DFT results

| Formula | Symmetry | Functional | Longitudinal wave velocity v_l [km/s] | Transverse sound velocity v_t [km/s] | Debye temperature T_D [K] | experiment |
|---|---|---|---|---|---|---|
| α-calcium fluoride | - | RPBE | 6.12 | 3.33 | 444 | longitudinal speed of sound 6.68 km/s (fluorite, isotropic polycrystal average), transverse speed of sound 3.62 km/s (fluorite), Debye temperature 474 K (from Debye-type fit to thermal expansion) |
| EuZn2P2 | P-3m1 | optB88-vdW | 4.62 | 2.66 | 323 | - |